Calculated properties

1. stannite copper zinc germanium selenide, -3.6% [100] uniaxial strain: SG4 total energy per atom referenced to zero strain 3.974 meV per atom, uniaxial stress (+ tensile, − compressive) -1.557 GPa
2. trigonal CaAl₂C₂ (P3̄m1), (0001)-plane biaxial strain: -2.4%: MACE-MPA-0 (machine-learned potential) total energy per atom referenced to zero strain 16.59 meV per atom, avg. in-plane stress (+ = tension) -8.855 GPa